In experiments on Ce3Te4 (I-43d), the formation enthalpy is -1140 kJ/mol (calorimetry). Within vdW-DF2, cerium telluride (Ce₃Te₄) [I4̄3d] (remark: doubtful: it includes the strain energy of another functional's geometry) is found to have an enthalpy of formation of -1.31 eV per atom.